DFT results

5-layer stack of MoS2 in AbA BcB CbC AcA CbC stacking, anion positions in capital letters, lowest atomic plane first; LDA (remark: not checked against measurements); valence band maximum relative to the vacuum above: -5.451 eV; conduction band minimum relative to the vacuum above: -4.638 eV
AbA CaC AcA CbC BcB polytype of 5-layer WS₂, anion positions in capital letters, lowest atomic plane first; HSE06 on r²SCAN+rVV10 geometries (remark: not checked against measurements); valence band maximum relative to the vacuum above (at Γ): -5.558 eV; share of the valence band maximum on layer 1 from the bottom: 5 %; share of the valence band maximum on layer 2 from the bottom: 20 %; share of the valence band maximum on layer 3 from the bottom: 34 %; share of the valence band maximum on layer 4 from the bottom: 32 %; share of the valence band maximum on layer 5 from the bottom: 8 %
bilayer H-MoTe₂ at 0° twist with the stacking sequence AbA BcB, anion sites in capitals, lowest plane first, at a biaxial strain of -2%; r²SCAN+rVV10 (remark: not checked against measurements); valence band maximum relative to the vacuum above (at K): -4.989 eV; share of the valence band maximum on layer 1 from the bottom: 1 %; share of the valence band maximum on layer 2 from the bottom: 99 %; conduction band minimum relative to the vacuum above (at 0.58 of the way from Γ to K): -3.891 eV; share of the conduction band minimum on layer 1 from the bottom: 58 %; share of the conduction band minimum on layer 2 from the bottom: 42 %